{"compound": "luzonite-type In0.25Ga0.75N", "method": "SCAN+rVV10", "energy of mixing from GaN and InN in the F-43m structure [meV/atom]": 45.27}
{"compound": "In3GaN4", "space_group": "P-43m", "method": "HSE06", "remark": "doubtful: it includes the strain energy of another functional's geometry", "energy of mixing from GaN and InN in the F-43m structure [meV/atom]": 33.98}